DFT results

formula & symmetry & theory & mean bond length between the Sb site and its 4 nearest neighbours [Å] \\
\hline
MnNiSb2S6 & C2 & rev-vdW-DF2 & 2.711 \\